Simulation summary

InGaPSb in Pmm2, -1.5% uniaxial strain along [100] by HSE -> maximum distance from Sb to its first-shell neighbors 2.757 Å, mean transverse strain ε$_{trans}$ 0.373 %
monoclinic Y$_{5}$Ta$_{2}$O$_{12}$ (yttrium tantalum oxide) in C2/m, #12 by GGA-PBEsol -> θ$_{D}$ from the mean sound velocity 465.5 K
orthorhombic C1 Ge3 Pb1 Si3 in Pmm2, #25, (100) in-plane biaxial strain of +2.4% by GFN1-xTB (tight binding) -> minimum optical phonon frequency ω$_{min}$ at the Γ point (imaginary modes negative) 59.66 cm-1
hexagonal Ni$_{2}$B (dinickel boride) in P$\bar{6}$2m, #189 by MACE-MPA-0 (machine-learned potential) -> minimum optical phonon frequency ω$_{min}$ at the Γ point (imaginary modes negative) 52.76 cm-1
Mg2GaGe in Amm2 by MN12-L -> mean density of states in a window of roughly ±0.2 eV centred on E$_{F}$ 0.165 states/eV per atom, average Fermi velocity 9.167 10⁵ m/s
rhombohedral Ir$_{4}$Co intermetallic in R$\bar{3}$m, #166 by GGA-PBEsol -> stiffness matrix element C13 167.6 GPa, stiffness matrix element C33 670.3 GPa, stiffness matrix element C44 190.0 GPa, largest single-site spin moment (m$_{max}$) 1.516 μB, Hill-averaged Poisson ratio 0.241, longitudinal sound speed in the polycrystalline material 5.599 km/s
rutile SnO2 in P42/mnm, -4.5% uniaxial strain along [110], other dimensions held by r²SCAN -> average nearest-neighbor distance ⟨d$_{NN}$⟩ 2.011 Å, min. Sn–1NN distance 1.975 Å, maximum distance from Sn to its first-shell neighbors 2.074 Å
cubic HfFe$_{4}$Pd intermetallic in F$\bar{4}$3m, #216 by GGA-PBEsol (remark: without LO-TO splitting) -> highest optical phonon frequency at Γ 373 cm-1
trigonal ScCu$_{3}$Al$_{2}$O$_{6}$ (scandium copper aluminum oxide) in P$\bar{3}$m1, #164 by LDA -> calculated bandgap 1.8 eV
tetragonal ZnCdS$_{2}$ (zinc cadmium sulfide) in P$\bar{4}$m2, #115 by WC (remark: doubtful: it includes the strain energy of another functional's geometry) -> enthalpy of mixing ΔH$_{mix}$ from the F$\bar{4}$3m end members ZnS and CdS 15.80 meV per atom
rhombohedral Hf$_{2}$GaN (hafnium gallium nitride) in R$\bar{3}$m, #166 by HSE -> ΔH$_{f}$ -1.1 eV/atom
monoclinic Al4 N3 Sb1 in Cm, #8 by r²SCAN+D3(BJ)+SOC (remark: doubtful: it includes the strain energy of another functional's geometry) -> enthalpy of mixing ΔH$_{mix}$ from the P63mc end members AlN and AlSb 524.5 meV per atom
tetragonal Sr$_{5}$Mg intermetallic in P4/mmm, #123 by HSE -> mean density of states in a window of roughly ±0.2 eV centred on E$_{F}$ 1.104 states/eV per atom
triclinic Cd1 In2 S1 Se2 Te1 in P1, #1 by r²SCAN -> average volume per atom 30 A^3/atom
orthorhombic TiRh$_{5}$ intermetallic in Cmmm, #65 by vdW-DF3-opt2 -> mean density of states in a window of roughly ±0.2 eV centred on E$_{F}$ 1.097 states/eV per atom
orthorhombic BaLa$_{2}$Zn$_{2}$ intermetallic in Cmmm, #65 by r²SCAN (remark: without LO-TO splitting) -> highest optical phonon frequency at Γ 164 cm-1